Calculations on CaLaCoNbO<sub>6</sub> [No. 7] with r2SCAN+U yield a heat of formation of -3.0 eV per atom.
Calculations on Ti<sub>6</sub>AgIn<sub>5</sub> [No. 65] with DFT-r2SCAN yield a mean atomic volume of 19 Å3/atom.
With DFT-r2SCAN, we obtain for Pt<sub>4</sub>CuAl<sub>3</sub> [No. 139] (remark: metallic, and in good metals electrons carry most of the heat) a Pugh's ductility index (B/G) of 2.38, a v<sub>l</sub> of 4.90 km s⁻¹, a shear wave velocity of 2.54 km s⁻¹, a mean acoustic wave velocity of 2.84 km s⁻¹, a θ<sub>D</sub> of 351 K and a theoretical minimum κ<sub>L</sub> of 0.95 W/(m·K).
Calculations on RbBiCu<sub>2</sub>F<sub>8</sub> [No. 97] with DFT-HSE06 yield a largest magnitude of the magnetisation integrated over one Cu-centred atomic sphere of 0.81 μ_B.
Calculations on SrCuSi<sub>2</sub> [No. 62] with DFT-r2SCAN yield a wavelength of the reflectance dip of 440 nm and a reflectivity at the bottom of the spectral dip of 41 %.
Calculations on Ag<sub>5</sub>Rh<sub>2</sub>F<sub>12</sub> [No. 12] with DFT-r2SCAN yield an incompressibility of 59 GPa.
With DFT-HSE06, we obtain for CsAg2IrCl8 [P-1, #2] a calculated smallest valence-to-conduction band separation at the same k-point of 0.19 eV.
Calculations on Sr3Rh7B2 [R-3m] with DFT-r2SCAN yield a ρλ product along the least favorable axis of 21.8 ×10⁻¹⁶ Ω m².
With r2SCAN+rVV10, we obtain for the 121Sb Mössbauer parameters of Ca<sub>3</sub>Mg<sub>2</sub>Cu<sub>2</sub>Sb<sub>4</sub> [No. 164] a ⟨δ⟩ relative to InSb of 1.86 mm/s.
With DFT-r2SCAN, we obtain for Ca2AgN [Cmcm] a calculated band gap of 0.0 eV.
With DFT-r2SCAN, we obtain for NaSF<sub>5</sub> [No. 62] a splitting of the top two valence bands of 0.00 eV.
With DFT-r2SCAN, we obtain for FePt [No. 51] (remark: metallic, and in good metals electrons carry most of the heat) a Pugh's ductility index (B/G) of 2.94, a v<sub>l</sub> of 4.55 km s⁻¹, a shear wave velocity of 2.20 km s⁻¹, a mean acoustic wave velocity of 2.48 km s⁻¹, a θ<sub>D</sub> of 306 K and a theoretical minimum κ<sub>L</sub> of 0.86 W/(m·K). Experimentally, FePt (L1_0, P4/mmm) has a Debye temperature of 340 K (correlated Debye model).